Calculated properties

Li2Cd2PSb (R3m); DFT (LDA) (remark: doubtful: it includes the strain energy of another functional's geometry); formation energy -0.40 eV/atom
Hf2GaAl3 (R-3m); DFT (r2SCAN); bulk modulus 128 GPa
Mn4CoGa (C2/m); optPBE-vdW (remark: doubtful); net magnetic moment 0.43 μB/atom
A15 Cr3Rh, (001) in-plane biaxial strain of -0.5%; HISS; density of states within about 0.2 eV of the Fermi level 0.720 states/eV per atom; energy relative to the unstrained cell 1.169 meV/atom; mean in-plane stress, positive in tension -3.141 GPa
SrCu2O2 (I41/amd), +2.25% uniaxial strain along [110], other dimensions held; DFT (PBEsol); hole mass (harmonic mean over directions) 0.732 m_e; energy relative to the unstrained cell 1.811 meV/atom; uniaxial stress, positive in tension 2.054 GPa
orthorhombic TiTa intermetallic (Pmmn, No. 59), with the lattice vectors of TiMo; DFT (LDA); density of states within about 0.2 eV of the Fermi level 1.482 states/eV per atom
monoclinic TaW3S5Se3 (Cm, No. 8), (100) in-plane biaxial strain of -1%; r²SCAN+D3(BJ); density of states within about 0.4 eV of the Fermi level 0.254 states/eV per atom; energy relative to the unstrained cell 3.406 meV/atom; mean in-plane stress, positive in tension -2.790 GPa
orthorhombic scandium oxide Sc2O3 (Pbca, No. 61), (100) in-plane biaxial strain of +2.4%; hybrid DFT (HSE06); longest distance from O to its first shell of neighbours 2.269 Å; strain normal to the (100) plane -1.803 %
HfZrIrCo (F-43m); DFT (PBEsol) (remark: not the ground state); volume 16.5 Å³/atom
ScNi2Ga7 (I4/mmm), on the lattice of ScPt2Ga7; vdW-DF3-opt1; density of states within about 0.2 eV of the Fermi level 0.313 states/eV per atom
trigonal SrMgAg2In2 intermetallic (P-3m1, No. 164), (0001) in-plane biaxial strain of +0.5%; TM; volume 24.3 Å³/atom
monoclinic Ge6SSe4Te (Cm, No. 8), pressure: 4.5 GPa; PET-OMat-S (machine-learned potential); volume 21.9 Å³/atom
cubic rubidium gold thallium fluoride Rb2AuTlF6 (Fm-3m, No. 225), with the lattice vectors of Rb2AgTlF6; hybrid DFT (HSE06) (remark: doubtful); calculated band gap 0.30 eV
tetragonal cobalt tungsten silicide Co2WSi3 (P-4m2, No. 115), (001) in-plane biaxial strain of +1.6%; PET-OMat-S (machine-learned potential); volume 13.9 Å³/atom
Sc2GeTe (P3m1); OFR2; calculated band gap 0.00 eV
trigonal ordered Ga0.875Al0.125Se0.625S0.375 (P3m1, No. 156), +2.25% biaxial (0001) strain at constant perpendicular cell length; r²SCAN+D3(BJ); energy relative to the unstrained cell 9.283 meV/atom; mean in-plane stress, positive in tension 2.843 GPa
MnRuPtGa (R3m); DFT (r2SCAN); volume 14.0 Å³/atom
rhombohedral lithium iridium silver oxide LiIr2AgO6 (R3, No. 146), +2% [11-20] uniaxial strain; DFT (r2SCAN); density of states within about 0.2 eV of the Fermi level 0.635 states/eV per atom
orthorhombic Hg9Li intermetallic (Pmmm, No. 47); optB88-vdW; density of states within about 0.2 eV of the Fermi level 0.259 states/eV per atom
orthorhombic ordered Ta2.5Nb2.5Mn (Pmm2, No. 25), Pmm2-type order, 41% pairs of dissimilar atoms; OFR2; density of states within about 0.4 eV of the Fermi level 1.034 states/eV per atom
C12H28NiP2Se4 (P21/c); DD-RSH-CAM; calculated smallest direct gap 5.780 eV
tetragonal HfPdAgAl intermetallic (P-42m, No. 111); MVS; density of states within about 0.4 eV of the Fermi level 0.365 states/eV per atom
Ta3WAs4 (Cc); MACE-MPA-0 (machine-learned potential); formation energy -0.35 eV/atom
orthorhombic calcium nickel germanide CaNiGe2 (Cmcm, No. 63); hybrid DFT (HSE06); volume 18.2 Å³/atom